Computed values

* Mg4SeTe3 (space group P3m1), +1.5% biaxial strain in the (0001) plane: PBEsol calculated bandgap energy 1.88 eV
* CuInBr4 (space group C2/m, no. 12): HSEsol calculated bandgap energy 1.69 eV
* zinc-blende SiGe: PBEsol0 calculated bandgap energy 1.67 eV [experiment: Si0.5Ge0.5 (alloy, amorphous): optical gap = 1.45 eV (film, hydrogenated a-Si,Ge:H, about 50 at.% Ge, glow discharge, Tauc plot)]
* Ba2TaSnO6 (space group P4/mmm, no. 123), +3% biaxial strain in the (001) plane: r2SCAN+SOC calculated bandgap energy 0.00 eV